## molybdenum (Mo) (space group Im3̄m), randomly distributed substitutional Nb on Mo sites, 6.0 for every 100 atomic sites of the perfect crystal
DFT-PBEsol results
closest Nb···Nb contact: 2.74 Å
shortest Nb–Mo distance: 2.68 Å
closest Mo···Mo contact: 2.66 Å